Calculated properties

DFT-r2SCAN predicts that CaCdC2O6 [R-3] has a lowest ω_opt(Γ) (< 0 if imaginary) of 94.22 1/cm, an average electronic part of the relative permittivity of 2.868, an orientationally averaged refractive index in the long-wavelength limit of 1.693 and a Δn (ne − no) of -0.200.
DFT-PBEsol gives Mg3SeTe2 [P-3m1] a lowest ω_opt(Γ) (< 0 if imaginary) of 64.87 1/cm.
MACE-MPA-0 (machine-learned potential) predicts that CrFe3PtNi [Pm] has a lowest ω_opt(Γ) (< 0 if imaginary) of 60.57 1/cm.
SevenNet-l3i5 (machine-learned potential) predicts that In3Al2P4Sb [R3m] has a lowest ω_opt(Γ) (< 0 if imaginary) of 45.01 1/cm.
DFT-PBEsol gives Nb4Ru5Ag [C2/m] a lowest ω_opt(Γ) (< 0 if imaginary) of 75.46 1/cm.
SevenNet-0 (machine-learned potential) predicts that Ni3AgCuIn3 [Pmm2] (remark: doubtful: it relaxed to a cell whose proportions differ from the given one's by over 8%) has a lowest ω_opt(Γ) (< 0 if imaginary) of 40.54 1/cm.
MACE-MPA-0 (machine-learned potential) gives CaMnAl6 [P4/mmm] (remark: doubtful: it relaxed to a cell whose proportions differ from the given one's by over 8%) a lowest ω_opt(Γ) (< 0 if imaginary) of 118.7 1/cm.
PET-OMat-S (machine-learned potential) gives LiInGeSe4 [I-4] a lowest ω_opt(Γ) (< 0 if imaginary) of 64.51 1/cm.
DFT-PBEsol gives a nanosheet of NbS2 a lowest ω_opt(Γ) (< 0 if imaginary) of 228.7 1/cm.
SevenNet-0 (machine-learned potential) predicts that Zn2Cd6S7Se [P3m1] has a lowest ω_opt(Γ) (< 0 if imaginary) of 19.53 1/cm.
DFT-HSE06 predicts that Au3Sn [Pmmn] has a lowest ω_opt(Γ) (< 0 if imaginary) of 28.22 1/cm.
PET-OMat-S (machine-learned potential) gives ZrFe6Ge4Si2 [P6/mmm] a lowest ω_opt(Γ) (< 0 if imaginary) of 108.0 1/cm.